Relaxed structures from a DFT study of an adatom of Au on free-standing monolayer BiOCl

They can include metastable forms and reference structures, such as a clean host or a free molecule. Learned potentials proposed many of the starting structures, and made any amorphous part.

A slab (AuBi50Cl50O50, charge +2, net moment 1 μB), relaxed in HSE06:
151
Lattice="19.2772 0 0 0 19.2772 0 0 0 21" pbc="T T F"
Cl 0 11.569 7.442
Cl 3.851 11.571 7.447
Cl 15.427 11.57 7.447
Cl -0.001 15.458 7.443
Cl 3.825 15.465 7.438
Cl 15.454 15.466 7.438
Cl -0.001 0.016 7.49
Cl 3.839 0.013 7.481
Cl 7.695 0.009 7.465
Cl 11.582 0.009 7.465
Cl 15.438 0.014 7.482
Cl -0.001 3.841 7.501
Cl 3.825 3.839 7.484
Cl 15.451 3.839 7.485
Cl 7.693 3.852 7.469
Cl 11.584 3.852 7.469
Cl 0 7.679 7.463
Cl 3.837 7.682 7.456
Cl 7.702 7.701 7.457
Cl 11.575 7.701 7.457
Cl 15.44 7.682 7.456
Cl 7.705 11.572 7.453
Cl 11.573 11.571 7.453
Cl 7.705 15.433 7.452
Cl 11.574 15.432 7.452
Bi 5.779 1.932 8.843
Bi 9.638 1.932 8.83
Bi 13.497 1.932 8.844
Bi 1.951 5.81 8.819
Bi 5.805 5.799 8.826
Bi 9.637 5.786 8.832
Bi 13.469 5.8 8.826
Bi 17.323 5.809 8.82
Bi 1.933 9.644 8.818
Bi 5.791 9.643 8.826
Bi 9.639 9.642 8.83
Bi 13.486 9.644 8.826
Bi 17.344 9.643 8.818
Bi 1.934 13.475 8.807
Bi 5.8 13.484 8.821
Bi 9.638 13.494 8.824
Bi 13.476 13.484 8.822
Bi 17.344 13.474 8.807
Bi 1.971 17.307 8.779
Bi 5.809 17.348 8.818
Bi 9.638 17.349 8.827
Bi 13.466 17.348 8.818
Bi 17.304 17.304 8.779
Bi 1.928 1.946 8.855
Bi 17.348 1.944 8.856
O 1.9 0.009 10.141
O 9.638 0.004 10.093
O 17.377 0.01 10.142
O 3.838 1.923 10.134
O 7.71 1.931 10.099
O 11.566 1.932 10.099
O 15.438 1.923 10.135
O 1.907 3.848 10.137
O 17.369 3.848 10.138
O 5.777 3.861 10.108
O 9.638 3.857 10.098
O 13.499 3.862 10.109
O 0 5.8 10.099
O 3.857 5.777 10.102
O 7.71 5.785 10.095
O 11.566 5.785 10.095
O 15.42 5.778 10.103
O 1.931 7.718 10.088
O 5.78 7.713 10.09
O 9.638 7.715 10.093
O 13.496 7.713 10.091
O 17.346 7.718 10.088
O 0 9.646 10.08
O 3.856 9.643 10.087
O 7.709 9.642 10.089
O 11.567 9.642 10.09
O 15.42 9.643 10.087
O 1.93 11.569 10.078
O 5.782 11.571 10.083
O 9.638 11.569 10.089
O 13.495 11.571 10.083
O 17.347 11.569 10.078
O 0 13.488 10.071
O 3.854 13.501 10.08
O 7.707 13.498 10.084
O 11.569 13.498 10.085
O 15.423 13.501 10.081
O 1.926 15.424 10.067
O 5.774 15.424 10.086
O 9.638 15.421 10.09
O 13.502 15.424 10.086
O 17.351 15.424 10.067
O 0 17.346 10.056
O 7.712 17.349 10.09
O 11.564 17.348 10.09
O 3.854 17.36 10.086
O 15.423 17.36 10.086
O 5.788 19.273 10.102
O 13.488 19.273 10.103
O 0 1.893 10.169
Bi 0 19.157 11.208
Bi -0.001 3.989 11.316
Bi 0 11.564 11.342
Bi 3.86 11.566 11.345
Bi 15.417 11.566 11.346
Bi -0.001 15.365 11.335
Bi 3.87 15.398 11.326
Bi 15.406 15.397 11.326
Bi 7.73 0.005 11.36
Bi 11.546 0.006 11.361
Bi 3.912 3.902 11.353
Bi 7.726 3.855 11.363
Bi 11.549 3.856 11.364
Bi 15.364 3.902 11.354
Bi 3.858 7.734 11.353
Bi 7.714 7.716 11.353
Bi 11.561 7.717 11.353
Bi 15.417 7.734 11.353
Bi -0.001 7.759 11.359
Bi 7.715 11.566 11.352
Bi 11.562 11.567 11.352
Bi 7.717 15.42 11.35
Bi 11.559 15.421 11.35
Bi 3.927 19.242 11.358
Bi 15.349 19.241 11.359
Cl 5.793 1.917 12.741
Cl 9.638 1.929 12.738
Cl 13.482 1.916 12.742
Cl 1.899 5.784 12.745
Cl 5.764 5.77 12.737
Cl 9.638 5.784 12.731
Cl 13.514 5.77 12.738
Cl 17.379 5.786 12.745
Cl 1.921 9.645 12.725
Cl 5.772 9.646 12.722
Cl 9.638 9.646 12.723
Cl 13.505 9.645 12.723
Cl 17.357 9.645 12.725
Cl 1.907 13.516 12.716
Cl 5.759 13.512 12.718
Cl 9.639 13.501 12.72
Cl 13.518 13.511 12.718
Cl 17.37 13.516 12.717
Cl 9.638 17.347 12.729
Cl 1.806 17.446 12.726
Cl 5.76 17.364 12.735
Cl 13.516 17.363 12.735
Cl 17.471 17.446 12.727
Cl 2.267 1.807 13.475
Cl 17.004 1.812 13.468
Au 19.274 1.667 13.562

A slab (AuBi50Cl50O50, charge +1), relaxed in HSE06:
151
Lattice="19.2772 0 0 0 19.2772 0 0 0 21" pbc="T T F"
Cl 0 0.007 7.431
Cl 3.851 0.009 7.416
Cl 7.699 0.005 7.405
Cl 11.579 0.006 7.405
Cl 15.427 0.009 7.417
Cl 0.001 3.848 7.431
Cl 3.847 3.845 7.417
Cl 7.698 3.847 7.406
Cl 11.58 3.847 7.406
Cl 15.432 3.845 7.418
Cl 0 7.684 7.387
Cl 3.849 7.685 7.385
Cl 7.708 7.698 7.387
Cl 11.57 7.697 7.387
Cl 15.43 7.684 7.385
Cl 0 11.564 7.373
Cl 3.857 11.564 7.377
Cl 7.71 11.564 7.383
Cl 11.567 11.564 7.384
Cl 15.421 11.564 7.377
Cl 0 15.447 7.385
Cl 3.845 15.445 7.384
Cl 7.709 15.427 7.386
Cl 11.569 15.427 7.387
Cl 15.432 15.444 7.384
Bi 1.919 1.925 8.818
Bi 5.768 1.925 8.799
Bi 9.638 1.924 8.782
Bi 13.507 1.925 8.8
Bi 17.357 1.925 8.819
Bi 1.952 5.799 8.76
Bi 5.803 5.791 8.771
Bi 9.638 5.779 8.779
Bi 13.473 5.79 8.772
Bi 17.323 5.799 8.761
Bi 1.933 9.642 8.758
Bi 5.792 9.64 8.768
Bi 9.639 9.637 8.771
Bi 13.486 9.64 8.769
Bi 17.345 9.642 8.758
Bi 1.935 13.483 8.757
Bi 5.795 13.487 8.767
Bi 9.639 13.491 8.77
Bi 13.483 13.487 8.768
Bi 17.343 13.483 8.757
Bi 1.953 17.325 8.76
Bi 5.802 17.338 8.772
Bi 9.639 17.349 8.78
Bi 13.476 17.339 8.772
Bi 17.326 17.326 8.76
O 9.639 0 10.043
O 7.709 1.925 10.047
O 11.568 1.925 10.047
O 9.638 3.851 10.043
O 0.001 5.805 10.018
O 3.863 5.781 10.043
O 7.713 5.781 10.039
O 11.565 5.781 10.039
O 15.414 5.78 10.044
O 1.936 7.715 10.023
O 5.785 7.712 10.03
O 9.639 7.71 10.034
O 13.492 7.712 10.031
O 17.342 7.715 10.023
O 0 9.641 10.015
O 3.858 9.64 10.022
O 7.712 9.637 10.029
O 11.565 9.636 10.03
O 15.42 9.64 10.023
O 1.93 11.564 10.018
O 5.787 11.564 10.025
O 9.639 11.564 10.029
O 13.491 11.564 10.025
O 17.348 11.564 10.018
O 0 13.486 10.015
O 3.857 13.488 10.022
O 7.712 13.491 10.029
O 11.566 13.491 10.029
O 15.42 13.488 10.022
O 1.935 15.413 10.021
O 5.785 15.416 10.03
O 9.639 15.418 10.033
O 13.493 15.416 10.03
O 17.342 15.413 10.021
O 0 17.324 10.017
O 3.864 17.347 10.042
O 7.713 17.346 10.038
O 11.565 17.346 10.039
O 15.414 17.347 10.043
O 0.001 1.925 10.108
O 3.841 1.925 10.09
O 15.437 1.925 10.091
O 1.93 3.856 10.077
O 5.78 3.86 10.054
O 13.497 3.86 10.055
O 17.348 3.855 10.078
O 1.931 19.273 10.078
O 5.78 19.267 10.054
O 13.497 19.268 10.054
O 17.347 19.273 10.079
Bi 0 3.964 11.245
Bi 0.001 19.163 11.246
Bi 7.721 0.001 11.308
Bi 11.557 0.001 11.309
Bi 7.721 3.849 11.308
Bi 11.554 3.849 11.308
Bi 3.902 3.898 11.302
Bi 15.373 3.898 11.303
Bi 0 7.744 11.287
Bi 3.857 7.728 11.29
Bi 7.714 7.712 11.292
Bi 11.563 7.713 11.292
Bi 15.42 7.728 11.291
Bi 0 11.565 11.277
Bi 3.859 11.563 11.282
Bi 7.715 11.563 11.291
Bi 11.563 11.564 11.292
Bi 15.418 11.563 11.283
Bi 0 15.383 11.286
Bi 3.861 15.397 11.289
Bi 7.715 15.416 11.292
Bi 11.563 15.416 11.293
Bi 15.418 15.397 11.289
Bi 3.899 19.229 11.302
Bi 15.379 19.229 11.303
Cl 5.813 1.924 12.694
Cl 9.639 1.926 12.693
Cl 13.463 1.925 12.694
Cl 1.912 5.805 12.687
Cl 5.774 5.779 12.69
Cl 9.639 5.783 12.685
Cl 13.505 5.778 12.69
Cl 17.368 5.804 12.687
Cl 1.922 9.638 12.67
Cl 5.777 9.641 12.674
Cl 9.639 9.64 12.676
Cl 13.5 9.64 12.675
Cl 17.356 9.638 12.67
Cl 1.919 13.489 12.669
Cl 5.774 13.49 12.674
Cl 9.639 13.489 12.675
Cl 13.502 13.49 12.675
Cl 17.358 13.489 12.67
Cl 1.911 17.325 12.685
Cl 5.775 17.347 12.689
Cl 9.639 17.343 12.685
Cl 13.501 17.347 12.689
Cl 17.366 17.325 12.686
Cl 2.273 1.921 13.433
Cl 16.998 1.92 13.445
Au 19.274 1.92 13.627

A slab (AuBi50Cl50O50, net moment 1 μB), relaxed in HSE06:
151
Lattice="19.2772 0 0 0 19.2772 0 0 0 21" pbc="T T F"
Cl 3.852 0 6.986
Cl 7.714 0 6.986
Cl 11.574 0 7
Cl 15.422 0 7.019
Cl 19.27 0 7.001
Cl 15.422 3.848 7
Cl 3.854 3.852 6.982
Cl 7.713 3.852 6.982
Cl 11.571 3.851 6.993
Cl 19.273 3.851 6.994
Cl 3.855 7.71 6.979
Cl 7.712 7.71 6.979
Cl 11.57 7.709 6.982
Cl 15.421 7.707 6.986
Cl 19.274 7.709 6.982
Cl 3.855 11.567 6.979
Cl 7.712 11.567 6.979
Cl 11.569 11.568 6.982
Cl 15.421 11.569 6.986
Cl 19.274 11.568 6.982
Cl 3.854 15.425 6.982
Cl 7.713 15.425 6.982
Cl 11.571 15.426 6.993
Cl 15.422 15.429 7
Cl 19.273 15.426 6.994
Bi 1.927 1.931 8.385
Bi 5.783 1.929 8.379
Bi 9.639 1.931 8.385
Bi 13.497 1.925 8.41
Bi 17.347 1.925 8.411
Bi 1.929 5.785 8.38
Bi 5.783 5.785 8.378
Bi 9.637 5.784 8.381
Bi 13.491 5.783 8.385
Bi 17.353 5.782 8.385
Bi 1.93 9.638 8.378
Bi 5.783 9.638 8.376
Bi 9.637 9.638 8.378
Bi 13.493 9.638 8.38
Bi 17.351 9.638 8.379
Bi 1.929 13.492 8.381
Bi 5.783 13.492 8.378
Bi 9.637 13.492 8.381
Bi 13.491 13.494 8.385
Bi 17.353 13.494 8.385
Bi 1.927 17.346 8.385
Bi 5.783 17.348 8.38
Bi 9.639 17.346 8.385
Bi 13.497 17.352 8.41
Bi 17.347 17.352 8.41
O 1.928 0 9.644
O 5.783 0 9.639
O 9.638 0 9.643
O 3.857 1.927 9.64
O 7.71 1.927 9.639
O 1.933 3.859 9.639
O 5.783 3.856 9.635
O 9.634 3.858 9.639
O 0.003 5.788 9.639
O 3.857 5.785 9.636
O 7.709 5.785 9.636
O 11.563 5.788 9.639
O 15.422 5.784 9.644
O 1.93 7.712 9.636
O 5.783 7.712 9.634
O 9.636 7.712 9.636
O 13.494 7.712 9.639
O 17.349 7.712 9.639
O 0.001 9.638 9.635
O 3.857 9.638 9.634
O 7.71 9.638 9.634
O 11.566 9.638 9.635
O 15.422 9.638 9.638
O 1.93 11.564 9.636
O 5.783 11.565 9.634
O 9.636 11.564 9.636
O 13.494 11.565 9.639
O 17.349 11.565 9.639
O 0.003 13.489 9.639
O 3.857 13.492 9.636
O 7.709 13.492 9.636
O 11.563 13.489 9.64
O 15.422 13.493 9.644
O 1.933 15.418 9.639
O 5.783 15.421 9.636
O 9.634 15.418 9.64
O 3.857 17.349 9.64
O 7.71 17.349 9.64
O 13.478 0 9.672
O 17.365 0 9.673
O 0.006 1.932 9.655
O 11.56 1.932 9.655
O 15.422 1.943 9.673
O 13.49 3.862 9.655
O 17.354 3.862 9.655
O 13.49 15.415 9.655
O 17.354 15.415 9.655
O 0.007 17.345 9.655
O 11.56 17.345 9.654
O 15.422 17.333 9.672
Bi 0.019 0 10.905
Bi 3.861 0 10.898
Bi 7.706 0 10.897
Bi 11.548 0 10.905
Bi 15.42 -0.002 10.95
Bi 0.006 3.861 10.906
Bi 3.857 3.857 10.895
Bi 7.709 3.857 10.895
Bi 11.56 3.861 10.906
Bi 15.421 3.874 10.905
Bi 0.001 7.713 10.895
Bi 3.857 7.712 10.894
Bi 7.71 7.712 10.894
Bi 11.565 7.713 10.895
Bi 15.422 7.716 10.898
Bi 0.001 11.564 10.895
Bi 3.857 11.565 10.894
Bi 7.71 11.565 10.894
Bi 11.565 11.564 10.895
Bi 15.422 11.561 10.898
Bi 0.005 15.416 10.906
Bi 3.857 15.42 10.895
Bi 7.709 15.42 10.895
Bi 11.561 15.416 10.906
Bi 15.422 15.403 10.905
Cl 1.941 1.935 12.301
Cl 5.783 1.927 12.295
Cl 9.625 1.935 12.301
Cl 13.459 1.961 12.322
Cl 17.387 1.965 12.325
Cl 1.935 5.79 12.296
Cl 5.784 5.786 12.293
Cl 9.632 5.789 12.296
Cl 13.487 5.796 12.301
Cl 17.357 5.797 12.301
Cl 1.931 9.638 12.293
Cl 5.783 9.638 12.292
Cl 9.635 9.638 12.293
Cl 13.495 9.638 12.295
Cl 17.348 9.638 12.295
Cl 1.935 13.487 12.296
Cl 5.783 13.49 12.293
Cl 9.632 13.487 12.296
Cl 13.487 13.481 12.301
Cl 17.356 13.48 12.301
Cl 1.941 17.342 12.302
Cl 9.626 17.343 12.301
Cl 13.462 17.318 12.319
Cl 17.383 17.314 12.322
Cl 5.783 17.35 12.295
Au 15.452 0.035 14.021

A slab (AuBi50Cl50O50, net moment 1 μB), relaxed in HSE06:
151
Lattice="19.2772 0 0 0 19.2772 0 0 0 21" pbc="T T F"
Cl -0.001 3.848 6.992
Cl 3.857 3.85 6.981
Cl 7.716 3.849 6.981
Cl 11.574 3.848 6.992
Cl 15.425 3.845 6.999
Cl 0 7.706 6.981
Cl 3.859 7.707 6.978
Cl 7.715 7.707 6.978
Cl 11.573 7.706 6.981
Cl 15.425 7.705 6.985
Cl 0.001 11.565 6.981
Cl 3.859 11.563 6.978
Cl 7.715 11.564 6.978
Cl 11.573 11.565 6.981
Cl 15.425 11.566 6.985
Cl -0.001 15.423 6.993
Cl 3.857 15.422 6.981
Cl 7.716 15.422 6.981
Cl 11.574 15.423 6.992
Cl 15.426 15.426 6.999
Cl 3.856 19.275 6.985
Cl 7.717 19.274 6.985
Cl 11.578 19.274 6.999
Cl 15.426 19.274 7.018
Cl 19.274 19.274 6.999
Bi 1.93 1.928 8.384
Bi 5.786 1.926 8.379
Bi 9.642 1.929 8.384
Bi 13.5 1.922 8.409
Bi 17.35 1.922 8.409
Bi 1.932 5.782 8.38
Bi 5.786 5.782 8.377
Bi 9.64 5.782 8.38
Bi 13.494 5.78 8.384
Bi 17.356 5.78 8.384
Bi 1.933 9.636 8.377
Bi 5.786 9.636 8.375
Bi 9.64 9.636 8.377
Bi 13.497 9.636 8.379
Bi 17.354 9.636 8.379
Bi 1.932 13.49 8.38
Bi 5.786 13.489 8.377
Bi 9.64 13.49 8.38
Bi 13.494 13.491 8.384
Bi 17.356 13.492 8.384
Bi 1.93 17.343 8.384
Bi 5.786 17.345 8.379
Bi 9.642 17.343 8.384
Bi 13.499 17.349 8.409
Bi 17.35 17.349 8.409
O 3.86 1.925 9.639
O 7.713 1.925 9.638
O 1.936 3.856 9.638
O 5.787 3.853 9.634
O 9.637 3.855 9.638
O 0.007 5.785 9.638
O 3.861 5.782 9.635
O 7.713 5.782 9.635
O 11.566 5.785 9.638
O 15.425 5.781 9.643
O 1.933 7.71 9.635
O 5.787 7.709 9.633
O 9.64 7.709 9.635
O 13.497 7.709 9.639
O 17.353 7.709 9.639
O 0.004 9.636 9.635
O 3.86 9.635 9.633
O 7.713 9.636 9.633
O 11.569 9.636 9.635
O 15.425 9.636 9.638
O 1.933 11.561 9.635
O 5.787 11.562 9.633
O 9.64 11.562 9.635
O 13.497 11.562 9.639
O 17.353 11.562 9.639
O 0.007 13.486 9.638
O 3.861 13.489 9.635
O 7.713 13.489 9.635
O 11.566 13.486 9.638
O 15.425 13.49 9.643
O 1.936 15.415 9.638
O 5.786 15.418 9.635
O 9.637 15.416 9.638
O 3.86 17.347 9.639
O 7.713 17.347 9.639
O 1.932 19.274 9.643
O 5.786 19.274 9.638
O 9.641 19.274 9.643
O 0.01 1.929 9.654
O 11.563 1.929 9.654
O 15.425 1.94 9.671
O 13.493 3.859 9.654
O 17.357 3.859 9.654
O 13.493 15.412 9.654
O 17.357 15.412 9.654
O 0.01 17.342 9.654
O 11.563 17.342 9.654
O 15.425 17.331 9.671
O 13.482 19.274 9.671
O 17.369 19.274 9.671
Bi 0.009 3.858 10.905
Bi 3.86 3.854 10.894
Bi 7.712 3.854 10.894
Bi 11.564 3.858 10.905
Bi 15.425 3.871 10.904
Bi 0.005 7.71 10.894
Bi 3.86 7.709 10.893
Bi 7.713 7.709 10.893
Bi 11.568 7.71 10.894
Bi 15.425 7.713 10.897
Bi 0.005 11.562 10.895
Bi 3.86 11.562 10.893
Bi 7.713 11.562 10.893
Bi 11.568 11.562 10.894
Bi 15.425 11.558 10.897
Bi 0.008 15.414 10.905
Bi 3.86 15.417 10.895
Bi 7.712 15.417 10.894
Bi 11.564 15.413 10.905
Bi 15.424 15.401 10.904
Bi 0.021 19.274 10.904
Bi 3.864 19.274 10.897
Bi 7.709 19.275 10.897
Bi 11.551 19.274 10.904
Bi 15.425 19.274 10.948
Cl 1.944 1.932 12.301
Cl 5.787 1.924 12.294
Cl 9.629 1.931 12.3
Cl 13.463 1.959 12.32
Cl 17.388 1.959 12.321
Cl 1.938 5.787 12.295
Cl 5.787 5.783 12.292
Cl 9.635 5.786 12.295
Cl 13.491 5.793 12.3
Cl 17.36 5.793 12.3
Cl 1.935 9.635 12.292
Cl 5.787 9.635 12.291
Cl 9.639 9.636 12.292
Cl 13.498 9.635 12.294
Cl 17.352 9.636 12.294
Cl 1.939 13.484 12.295
Cl 5.787 13.488 12.292
Cl 9.636 13.484 12.295
Cl 13.491 13.478 12.3
Cl 17.36 13.477 12.301
Cl 1.945 17.339 12.301
Cl 5.787 17.347 12.294
Cl 9.629 17.34 12.3
Cl 13.464 17.312 12.321
Cl 17.388 17.312 12.321
Au 15.428 -0.002 14.022

A slab (AuBi50Cl50O50, charge -1), relaxed in HSE06:
151
Lattice="19.2772 0 0 0 19.2772 0 0 0 21" pbc="T T F"
Cl -0.001 0.001 7.414
Cl 3.843 0.012 7.403
Cl 7.695 0.01 7.391
Cl 11.583 0.011 7.39
Cl 15.434 0.01 7.403
Cl 3.844 3.843 7.403
Cl 7.695 3.844 7.39
Cl 11.582 3.844 7.39
Cl 15.436 3.844 7.403
Cl 0.002 3.851 7.414
Cl 0 7.684 7.372
Cl 3.849 7.685 7.37
Cl 7.708 7.698 7.371
Cl 11.57 7.698 7.372
Cl 15.43 7.686 7.37
Cl 0.001 11.566 7.359
Cl 3.855 11.566 7.362
Cl 7.712 11.566 7.369
Cl 11.565 11.566 7.369
Cl 15.421 11.566 7.362
Cl 0 15.448 7.372
Cl 3.849 15.446 7.37
Cl 7.707 15.434 7.372
Cl 11.57 15.434 7.372
Cl 15.427 15.444 7.37
Bi 1.922 1.928 8.834
Bi 5.772 1.928 8.814
Bi 9.638 1.928 8.798
Bi 13.504 1.927 8.813
Bi 17.354 1.93 8.833
Bi 1.95 5.801 8.777
Bi 5.802 5.794 8.789
Bi 9.639 5.783 8.796
Bi 13.474 5.794 8.789
Bi 17.324 5.802 8.776
Bi 1.934 9.646 8.774
Bi 5.792 9.643 8.785
Bi 9.639 9.64 8.787
Bi 13.485 9.643 8.785
Bi 17.344 9.646 8.774
Bi 1.933 13.488 8.774
Bi 5.791 13.491 8.785
Bi 9.639 13.492 8.787
Bi 13.486 13.49 8.784
Bi 17.343 13.488 8.774
Bi 1.952 17.332 8.777
Bi 5.802 17.339 8.788
Bi 9.638 17.349 8.796
Bi 13.475 17.338 8.789
Bi 17.326 17.333 8.777
O 0 5.807 10.028
O 7.712 5.784 10.048
O 11.565 5.784 10.048
O 1.935 7.718 10.033
O 5.785 7.715 10.041
O 9.639 7.711 10.043
O 13.492 7.714 10.04
O 17.342 7.718 10.033
O 0 9.644 10.025
O 3.857 9.643 10.032
O 7.712 9.639 10.039
O 11.565 9.639 10.039
O 15.42 9.643 10.032
O 1.929 11.566 10.028
O 5.787 11.566 10.036
O 9.639 11.566 10.039
O 13.491 11.566 10.036
O 17.348 11.566 10.028
O 0 13.489 10.025
O 3.857 13.49 10.032
O 7.712 13.493 10.04
O 11.565 13.493 10.04
O 15.42 13.49 10.032
O 1.935 15.415 10.033
O 5.785 15.418 10.04
O 9.638 15.422 10.044
O 13.492 15.418 10.04
O 17.342 15.415 10.033
O 0 17.325 10.028
O 7.712 17.349 10.048
O 11.565 17.349 10.048
O 9.639 0.002 10.053
O 0 1.927 10.115
O 3.838 1.927 10.1
O 7.708 1.927 10.056
O 11.569 1.928 10.056
O 15.439 1.928 10.099
O 1.93 3.859 10.086
O 5.779 3.862 10.064
O 9.638 3.853 10.053
O 13.498 3.862 10.064
O 17.348 3.859 10.086
O 3.864 5.783 10.054
O 15.413 5.783 10.054
O 3.864 17.349 10.054
O 15.413 17.349 10.054
O 1.928 19.273 10.086
O 5.779 19.271 10.065
O 13.498 19.271 10.064
O 17.348 19.272 10.085
Bi -0.002 3.966 11.248
Bi 0 19.169 11.246
Bi 7.722 0.003 11.313
Bi 11.555 0.003 11.312
Bi 3.901 3.899 11.308
Bi 7.721 3.852 11.313
Bi 11.554 3.852 11.313
Bi 15.373 3.898 11.308
Bi 0 7.747 11.293
Bi 3.856 7.73 11.296
Bi 7.713 7.715 11.298
Bi 11.564 7.715 11.298
Bi 15.421 7.73 11.295
Bi 0 11.567 11.281
Bi 3.859 11.567 11.287
Bi 7.713 11.566 11.297
Bi 11.564 11.566 11.296
Bi 15.418 11.567 11.287
Bi 0 15.386 11.293
Bi 3.856 15.403 11.295
Bi 7.713 15.417 11.297
Bi 11.564 15.417 11.298
Bi 15.422 15.404 11.295
Bi 3.904 19.234 11.309
Bi 15.375 19.235 11.307
Cl 5.818 1.926 12.727
Cl 9.639 1.928 12.723
Cl 13.459 1.927 12.727
Cl 1.916 5.811 12.718
Cl 5.778 5.784 12.722
Cl 9.639 5.784 12.719
Cl 13.501 5.782 12.721
Cl 17.365 5.81 12.718
Cl 1.921 9.641 12.703
Cl 5.778 9.642 12.708
Cl 9.639 9.64 12.71
Cl 13.499 9.642 12.708
Cl 17.356 9.642 12.703
Cl 1.921 13.491 12.703
Cl 5.779 13.489 12.708
Cl 9.638 13.492 12.71
Cl 13.498 13.49 12.708
Cl 17.356 13.49 12.703
Cl 1.914 17.322 12.717
Cl 9.639 17.348 12.719
Cl 13.501 17.349 12.721
Cl 17.362 17.319 12.717
Cl 5.776 17.35 12.722
Cl 2.285 1.928 13.483
Cl 16.99 1.928 13.474
Au 0 1.928 13.641

A slab (AuBi50Cl50O50, charge -1), relaxed in HSE06:
151
Lattice="19.2772 0 0 0 19.2772 0 0 0 21" pbc="T T F"
Cl 0.101 -0.001 6.468
Cl 3.854 -0.001 6.497
Cl 7.712 -0.001 6.497
Cl 11.464 -0.001 6.467
Cl 15.422 0 6.531
Cl 0.038 3.893 6.505
Cl 3.856 3.86 6.485
Cl 7.709 3.86 6.485
Cl 11.527 3.894 6.505
Cl 15.421 3.957 6.467
Cl 0.005 7.712 6.485
Cl 3.86 7.715 6.471
Cl 7.706 7.715 6.471
Cl 11.561 7.712 6.485
Cl 15.422 7.709 6.497
Cl 0.005 11.565 6.485
Cl 3.86 11.561 6.471
Cl 7.706 11.561 6.471
Cl 11.561 11.564 6.485
Cl 15.422 11.567 6.497
Cl 15.422 15.32 6.468
Cl 0.038 15.383 6.505
Cl 3.857 15.416 6.485
Cl 7.709 15.416 6.485
Cl 11.528 15.383 6.505
Bi 1.901 1.931 7.89
Bi 5.783 1.925 7.898
Bi 9.665 1.931 7.89
Bi 1.938 5.793 7.885
Bi 5.783 5.786 7.895
Bi 9.628 5.793 7.885
Bi 13.49 5.756 7.89
Bi 17.353 5.756 7.89
Bi 1.931 9.638 7.895
Bi 5.783 9.638 7.89
Bi 9.635 9.638 7.895
Bi 13.496 9.638 7.898
Bi 17.347 9.638 7.898
Bi 1.938 13.483 7.885
Bi 5.783 13.49 7.895
Bi 9.628 13.483 7.885
Bi 13.49 13.52 7.891
Bi 17.353 13.52 7.891
Bi 1.901 17.345 7.891
Bi 9.665 17.345 7.891
Bi 5.783 17.351 7.898
Bi 13.553 1.867 8.001
Bi 17.29 1.867 8.001
Bi 13.554 17.409 8.001
Bi 17.289 17.409 8.001
O 1.918 -0.001 9.147
O 9.648 -0.001 9.147
O 13.353 -0.001 9.142
O 17.49 -0.001 9.143
O 15.421 2.068 9.142
O 5.783 3.853 9.145
O 15.422 5.773 9.147
O 5.783 7.716 9.145
O -0.002 9.638 9.145
O 3.861 9.638 9.145
O 7.705 9.638 9.145
O 11.568 9.638 9.145
O 5.783 11.56 9.145
O 15.422 13.503 9.148
O 5.783 15.423 9.145
O 15.421 17.208 9.143
O 5.783 -0.001 9.154
O 3.854 1.929 9.153
O 7.712 1.928 9.153
O 0.029 1.963 9.204
O 11.537 1.963 9.204
O 1.94 3.881 9.159
O 9.626 3.881 9.159
O 13.458 3.884 9.204
O 17.385 3.884 9.204
O 0.025 5.795 9.159
O 3.866 5.792 9.151
O 7.699 5.792 9.151
O 11.54 5.795 9.159
O 1.937 7.722 9.151
O 9.629 7.722 9.151
O 13.492 7.709 9.153
O 17.351 7.709 9.153
O 15.422 9.638 9.154
O 1.937 11.555 9.151
O 9.629 11.555 9.151
O 13.493 11.567 9.154
O 17.351 11.567 9.154
O 0.025 13.481 9.159
O 3.866 13.484 9.151
O 7.699 13.484 9.151
O 11.54 13.481 9.159
O 1.94 15.396 9.159
O 9.626 15.396 9.159
O 13.458 15.392 9.204
O 17.385 15.392 9.204
O 0.029 17.313 9.204
O 3.854 17.348 9.154
O 7.712 17.348 9.154
O 11.537 17.313 9.204
Bi 0.012 0 10.383
Bi 3.852 -0.001 10.407
Bi 7.714 -0.001 10.407
Bi 11.554 0 10.383
Bi 3.861 3.849 10.409
Bi 7.705 3.849 10.409
Bi 0.043 3.898 10.409
Bi 11.523 3.898 10.409
Bi 15.422 3.867 10.383
Bi 3.857 7.712 10.405
Bi 7.709 7.712 10.405
Bi 11.572 7.716 10.409
Bi 15.421 7.707 10.407
Bi 19.271 7.716 10.409
Bi 3.857 11.564 10.406
Bi 7.709 11.564 10.406
Bi 11.572 11.56 10.409
Bi 15.421 11.569 10.407
Bi 19.271 11.56 10.409
Bi 0.043 15.378 10.409
Bi 3.861 15.427 10.409
Bi 7.705 15.427 10.409
Bi 11.523 15.378 10.409
Bi 15.421 15.409 10.384
Cl 5.783 1.925 11.82
Cl 1.989 1.956 11.841
Cl 9.577 1.956 11.841
Cl 1.95 5.806 11.832
Cl 5.783 5.789 11.825
Cl 9.615 5.806 11.832
Cl 13.465 5.844 11.841
Cl 17.378 5.844 11.841
Cl 1.934 9.638 11.825
Cl 5.783 9.638 11.823
Cl 9.632 9.638 11.825
Cl 13.496 9.638 11.82
Cl 17.347 9.638 11.82
Cl 13.465 13.432 11.841
Cl 17.378 13.432 11.841
Cl 1.95 13.471 11.832
Cl 5.783 13.487 11.825
Cl 9.616 13.471 11.833
Cl 1.989 17.32 11.841
Cl 9.577 17.32 11.841
Cl 5.783 17.351 11.82
Bi 15.421 0 11.923
Cl 13.469 1.952 11.998
Cl 17.373 1.952 11.998
Cl 13.47 17.325 11.999
Cl 17.372 17.326 11.999
Au 15.418 0.005 14.533
